First-principles data

LAK + Boltzmann transport with a constant relaxation time run on lanthanum rhodium germanide (La3Rh4Ge4) in Immm, structure optimized with r2SCAN, axes chosen so that c > b > a (remark: the same calculation in r2SCAN missed its lab check on Hall coefficients for a constant mean free path; so anisotropic that a polycrystal's value can lie far from the mean) finished: low-field Hall coefficient R0 for H ∥ a at T = 295 K = 12.1 ×10⁻¹⁰ m³/C, ordinary RH at 295 K (H ∥ b, low-field limit, negative if electron-like) = 0.415 ×10⁻¹⁰ m³/C, weak-field ordinary Hall constant at 295 K for a c-axis field (positive if hole-like) = -3.67 ×10⁻¹⁰ m³/C, ordinary ⟨RH⟩ (295 K, B → 0, orientation average) = 2.93 ×10⁻¹⁰ m³/C
PBEsol + Boltzmann transport with a constant relaxation time run on Li2Sn5 intermetallic in P4/mbm, crystal structure from r2SCAN (remark: the same calculation in r2SCAN missed its lab check on Hall coefficients for a constant mean free path; a component's sign depends on the scattering that is assumed) finished: low-field Hall coefficient R0 for H ∥ a at T = 295 K = 0.161 ×10⁻¹⁰ m³/C, weak-field ordinary Hall constant at 295 K for a c-axis field (positive if hole-like) = 0.590 ×10⁻¹⁰ m³/C, ordinary ⟨RH⟩ (295 K, B → 0, orientation average) = 0.304 ×10⁻¹⁰ m³/C